First-principles data

PBE+D3(BJ) gives antimony-site silicon (Si_Sb) in Sb2Se2Te [R-3m, No. 166] (1-in-14 replacement) a total spin moment ms of the cell of 0.908 μB and a largest atomic spin magnetic moment of 0.106 μB.
DFT (PBE) gives a neutral barium monovacancy (V_Ba) in rhombohedral barium titanate (35-site supercell) a total spin moment ms of the cell of 2 μB and a largest atomic spin magnetic moment of 0.125 μB.
PBE+D3(BJ) gives a neutral native sulfur interstitial (S_i) in S3SeSnTi [P3m1, No. 156] (24-site supercell) (remark: doubtful: the moment doesn't fit the electron count, so bands are partly filled on this k-mesh) a total spin moment ms of the cell of 0.856 μB and a largest atomic spin magnetic moment of 0.187 μB.
DFT (PBE) gives Bi substituting for Te (next to 4 Cd and 2 Mn) in CdMnTe2 [Cmmm] (1 in 16) (remark: doubtful) a total spin moment ms of the cell of 0.011 μB and a largest atomic spin magnetic moment of 4.282 μB.
DFT (PBE) gives a neutral gallium monovacancy (V_Ga) (site 1 of 3) in ordered Ga0.75Al0.25As [P3m1, No. 156] (32-site supercell) (remark: doubtful) a total spin moment ms of the cell of 0.069 μB and a largest atomic spin magnetic moment of 0.015 μB.
MS2 gives a neutral native lead interstitial (Pb_i) in rock-salt lead selenide (32-site supercell) (remark: doubtful) a total spin moment ms of the cell of 0.381 μB and a largest atomic spin magnetic moment of 0.051 μB.
PBE+D3(BJ) predicts that strontium-site lanthanum (La_Sr) in In2P2Sr [P63/mmc, No. 194] (1-in-6 replacement) (remark: doubtful: the moment doesn't fit the electron count, so bands are partly filled on this k-mesh) has a total spin moment ms of the cell of 0.715 μB and a largest atomic spin magnetic moment of 0.166 μB.
HSE06 hybrid DFT gives a neutral hydrogen interstitial (H_i) in O8Ti3V [Cmmm, No. 65] (24-site supercell) a total spin moment ms of the cell of 3 μB and a largest atomic spin magnetic moment of 1.350 μB.